{"compound": "MoMg₄TeO₁₀", "space_group": "Amm2", "method": "HSEsol", "remark": "doubtful: the cell and its end members may not have kept one structure", "formation energy referenced to the Cmcm phases of Mg₂TeO₅ and Mg₂MoO₅ [meV per atom]": 2.455}